| compound | space group | functional | (ρλ)_max (worst transport axis) [×10⁻¹⁶ Ω m²] |
|---|---|---|---|
| WPt<sub>3</sub>Zn<sub>2</sub> | P4/mmm | r²SCAN | 11.4 |